Formula	Symmetry	Theory	Result
SrBr2	P4/n	r2SCAN+rVV10	hole effective mass m_h* in the (001) plane 7.7 m_e; c-axis hole effective mass 0.68 m_e
triclinic C8H7N3O2	P-1	r2SCAN+rVV10	hole effective mass at 13° from the normal to the ab plane 1.1 m_e; hole mass 15° off [110] 11 m_e; m_h* (21° from a*) 15 m_e
orthorhombic Cs2MnPo2	Ibam	r2SCAN+rVV10	hole effective mass along the a axis 2.3 m_e; c-axis hole effective mass 2.9 m_e
GaGeSbSe	P3m1	r2SCAN+rVV10	hole effective mass m_h* in the (001) plane 0.83 m_e; c-axis hole effective mass 0.12 m_e
Cu3V2F12·12H2O	P-1	r2SCAN+U	m_h* (∥ b) 4.9 m_e
monoclinic BaHgBe2F8	C2/m	r²SCAN	m_h* (∥ b) 8.1 m_e; m_h* (⊥ bc plane) 11 m_e
Na4CdGe2Se6	C2	r²SCAN	m_h* (∥ b) 2.0 m_e; hole mass 9° off [10−1] 2.8 m_e; hole mass 3° off [101] 3.0 m_e
monoclinic KLiMoO4	Cc	r²SCAN	hole eff. mass (2° from c) 4.2 m_e; m_h* (∥ b) 21 m_e; m_h* (2° from a*) 28 m_e
triclinic C10H10N4	P-1	r2SCAN+rVV10	hole eff. mass (6° from c) 1.2 m_e; hole mass 12° off [1−10] 2.0 m_e; hole mass 23° off [110] 37 m_e
monoclinic C4H6O3	P21/c	r2SCAN+rVV10	hole effective mass along the a axis 2.0 m_e; m_h* (∥ b) 16 m_e
rhombohedral La2CoMnO6	R-3	r2SCAN+U	hole effective mass m_h* in the (001) plane 0.76 m_e; c-axis hole effective mass 0.93 m_e
PSe2	C2/m	r2SCAN+rVV10	m_h* (∥ b) 0.12 m_e; hole effective mass along the a axis 0.26 m_e; out-of-plane hole effective mass (⊥ ab) 7.9 m_e
tetragonal La2ZnTi3O10	I-4m2	r²SCAN	hole effective mass m_h* in the (001) plane 1.8 m_e; c-axis hole effective mass 9.6 m_e
tetragonal Ac2ZrN2S2	I4/mmm	r²SCAN	hole effective mass m_h* in the (001) plane 0.32 m_e; c-axis hole effective mass 9.4 m_e
rhombohedral Y2MgGeO6	R-3	r²SCAN	hole effective mass m_h* in the (001) plane 3.5 m_e; c-axis hole effective mass 1.2 m_e
Ag2ZrBr6	R-3	r2SCAN+rVV10	hole effective mass m_h* in the (001) plane 2.3 m_e; c-axis hole effective mass 8.9 m_e